First-principles data

At the B3LYP-D4/C-PCM with 12 explicit outer waters level, aqueous [Zr(C2H5O7P2)(OH)(H2O)4] (dodecahedral, singlet, ligand bound by 3 phosphoryl O, protonated at alcohol O and phosphoryl O; ligand, in any protonation state: 1-hydroxyethane-1,1-diphosphonate) shows an avg. d(Zr–O_phosphoryl) of 2.208 Å, an average Zr–O(hydroxide) bond length of 2.067 Å, an average zirconium–water bond length of 2.299 Å, a number of H-bonds donated by the solute to the outer waters of 6 and a number of HOH···solute hydrogen bonds from the outer waters of 8. At the B3LYP-D4/C-PCM with 12 explicit outer waters level, the dication [Zr(H₂PO₄)(OH)(H₂O)₆]²⁺ in water (dodecahedral, singlet, ligand bound by 1 phosphoryl O, protonated at phosphoryl O ×2; ligand, in any protonation state: phosphate) shows an avg. d(Zr–O_phosphoryl) of 2.072 Å, an average Zr–O(hydroxide) bond length of 2.055 Å, an average zirconium–water bond length of 2.307 Å, a number of H-bonds donated by the solute to the outer waters of 12 and a number of HOH···solute hydrogen bonds from the outer waters of 4. At the B3LYP-D4/C-PCM with 12 explicit outer waters level, the [Zr(HPO₄)(OH)₂(H₂O)₃] species in an aqueous medium (pentagonal bipyramidal, singlet, ligand bound by 2 phosphoryl O, protonated at phosphoryl O; ligand, in any protonation state: phosphate) shows an avg. d(Zr–O_phosphoryl) of 2.204 Å, an average Zr–O(hydroxide) bond length of 2.044 Å, an average zirconium–water bond length of 2.286 Å, a number of H-bonds donated by the solute to the outer waters of 7 and a number of HOH···solute hydrogen bonds from the outer waters of 8.